We ran DFT-r2SCAN on ScNb2Pd9 in #123 and found that its site moments (Nb) is 0.39 μB.
When Ni3RhPt4 in #139 is calculated with DFT-r2SCAN, the site moments (Rh) is 0.69 μB and the site moments (Pt) is 0.37 μB.
We ran r2SCAN+U on AcCrGeO6 in #163 and found that its site moments (Cr) is 1.03 μB and its site moments (O) is -0.04 μB.
When Mn7Fe(PO4)12 in #1 is calculated with r2SCAN+U, the site moments (Fe) is 3.63 μB.